Q: What does rev-vdW-DF2 give for VSn2TaTe2Se6 in Pm, No. 6?
A: The formation energy is -0.42 eV/atom.

Task: estimate the PBEsol result for Y2Cu2Te in P-6m2, No. 187.
Answer: formation energy -0.71 eV/atom

Q: What does r2SCAN give for Rh2CoCu2Al5 in Amm2, No. 38 (remark: doubtful)?
A: The formation energy is -0.66 eV/atom.

Q: What does rev-vdW-DF2 give for Zr5AgIn4 in P4/mmm, No. 123 (remark: doubtful: it includes the strain energy of another functional's geometry)?
A: The formation energy is -0.30 eV/atom.

Task: estimate the LDA result for VSnS2Se2 in Pm, No. 6 (remark: doubtful: it includes the strain energy of another functional's geometry).
Answer: formation energy -0.54 eV/atom

Task: estimate the MACE-MPA-0+D3(BJ) (machine-learned potential) result for SrO3 in Aea2.
Answer: formation energy -1.68 eV/atom

Q: What does HSE06 give for NbIr3 in P63/mmc, No. 194 (remark: doubtful: it includes the strain energy of another functional's geometry)?
A: The formation energy is -0.78 eV/atom.

Task: estimate the PBEsol result for Rb2LiRhBr6 in P-3m1, No. 164.
Answer: formation energy -1.35 eV/atom

Q: What does MACE-MPA-0 (machine-learned potential) give for ordered In0.75Ga0.25Se in Pm-3m, No. 221?
A: The formation energy is -0.43 eV/atom.

Task: estimate the MACE-MPA-0 (machine-learned potential) result for Bi3GaS3Se3 in Pm, No. 6 (remark: doubtful: it includes the strain energy of another functional's geometry).
Answer: formation energy -0.39 eV/atom

Task: estimate the HSE06 result for Ti12Al2SnPb in P3m1, No. 156.
Answer: formation energy -0.25 eV/atom

Q: What does r2SCAN+D3(BJ) give for a sheet of Mo3S2Se3Te in Cm (1 layer)?
A: The formation energy is -0.67 eV/atom.

Q: What does rev-vdW-DF2 give for Zr4Ag in I4/mmm (remark: doubtful: it includes the strain energy of another functional's geometry)?
A: The formation energy is -0.06 eV/atom.

Task: estimate the PBEsol result for ordered Ba0.75Sr0.25Se0.75Te0.25 in Immm, No. 71.
Answer: formation energy -1.95 eV/atom

Q: What does r2SCAN+rVV10 give for ZrSnPtSe4S2 in Cm?
A: The formation energy is -0.84 eV/atom.

Q: What does HSE06 give for VMnGa in I4mm, No. 107 (remark: doubtful: it includes the strain energy of another functional's geometry)?
A: The formation energy is 0.31 eV/atom.